Computed values

Formula & Space group & Theory & Result \\
\hline
orthorhombic cesium cerium cadmium sulfide (CsCeCdS$_3$) & Cmcm & r2SCAN+rVV10 & computed E$_g$ (direct) 1.08 eV \\
orthorhombic rubidium indium hydride (Rb$_3$InH$_6$) & Cmc2$_1$ & r2SCAN shifted to the HSE06 gap & refractive index for 589 nm light polarised parallel to the a-axis 1.67; n (E ∥ b, λ = 589 nm) 1.67; refractive index at 589 nm for light polarized along c 1.66 \\